## HfSb2 (Pnnm), r2SCAN structure, axes c < a < b
PBEsol results
mean Fermi velocity: 3.88 ×10⁵ m/s

## tetragonal Hf₂PdSb₃ (P4̄m2, no. 115), r2SCAN structure
r²SCAN+SOC results
mean Fermi velocity: 6.25 ×10⁵ m/s

## monoclinic Y₂Al₃Si₂ (C2/m, no. 12), r2SCAN structure, axes b < c < a
r²SCAN+SOC results
mean Fermi velocity: 7.41 ×10⁵ m/s

## L21 Ni₂TiGa, r2SCAN structure
r²SCAN results
remark: the lattice has imaginary phonons at 295 K in one or more functionals
mean Fermi velocity: 3.18 ×10⁵ m/s

## LaPt2B2C (I4/mmm), r2SCAN structure
LAK results
mean Fermi velocity: 6.38 ×10⁵ m/s

## HfRh3B (Pm-3m), r2SCAN structure
PBEsol results
remark: its Fermi surface is small, so slight doping could change this greatly; it has a gap, or nearly one, in some functional, so may be no metal
mean Fermi velocity: 3.83 ×10⁵ m/s

## monoclinic OsSi₂ (C2/m, no. 12), r2SCAN structure, axes b < c < a
r²SCAN+SOC results
remark: it has a gap, or nearly one, in some functional, so may be no metal
mean Fermi velocity: 2.33 ×10⁵ m/s

## hexagonal HfRhSn (P6̄2c, no. 190), r2SCAN structure
PBEsol results
mean Fermi velocity: 2.62 ×10⁵ m/s

## cubic YMgCu₄ (F4̄3m, no. 216), r2SCAN structure
r²SCAN results
mean Fermi velocity: 5.85 ×10⁵ m/s

## cubic YAg₂In (Fm3̄m, no. 225), r2SCAN structure
PBEsol results
mean Fermi velocity: 7.55 ×10⁵ m/s

## beta-Ni₃Sb (Fm3̄m, no. 225), r2SCAN structure
r²SCAN+SOC results
remark: the lattice has imaginary phonons at 295 K in one or more functionals
mean Fermi velocity: 5.74 ×10⁵ m/s

## tetragonal HfCuSi₂ (P4/nmm, no. 129), r2SCAN structure
HSE06 results
mean Fermi velocity: 7.37 ×10⁵ m/s

## β-ZrNiH (Cmcm, no. 63), r2SCAN structure, axes a < c < b
r²SCAN+SOC results
mean Fermi velocity: 4.59 ×10⁵ m/s

## hexagonal SnTaS₂ (P6₃/mmc, no. 194), r2SCAN structure
HSE06 results
mean Fermi velocity: 10.7 ×10⁵ m/s

## hexagonal YRu₃B₂ (P6/mmm, no. 191), r2SCAN structure
HSE06 results
mean Fermi velocity: 4.95 ×10⁵ m/s

## hexagonal BaGaGe (P6₃/mmc, no. 194), r2SCAN structure
HSE06 results
mean Fermi velocity: 5.31 ×10⁵ m/s

## orthorhombic LaPtSi₂ (Cmcm, no. 63), r2SCAN structure, axes c < a < b
PBEsol results
mean Fermi velocity: 6.63 ×10⁵ m/s

## monoclinic LiSn (P2/m, no. 10), r2SCAN structure, axes b < a < c
r²SCAN results
mean Fermi velocity: 12.0 ×10⁵ m/s

## orthorhombic LaZn₄ (Cmcm, no. 63), r2SCAN structure, axes c < a < b
r²SCAN results
mean Fermi velocity: 5.25 ×10⁵ m/s

## orthorhombic Sc₃Cu₄Ge₄ (Immm, no. 71), r2SCAN structure, axes a < b < c
r²SCAN results
mean Fermi velocity: 5.96 ×10⁵ m/s

## orthorhombic YNiGe₂ (Cmcm, no. 63), r2SCAN structure, axes a < c < b
HSE06 results
mean Fermi velocity: 7.66 ×10⁵ m/s

## D022 Al₃V, r2SCAN structure
r²SCAN results
mean Fermi velocity: 2.68 ×10⁵ m/s

## Pd5GaAs (P4/mmm), r2SCAN structure
r²SCAN+SOC results
mean Fermi velocity: 7.13 ×10⁵ m/s

## tetragonal CaAu₂Si₂ (I4/mmm, no. 139), r2SCAN structure
r²SCAN+SOC results
mean Fermi velocity: 9.56 ×10⁵ m/s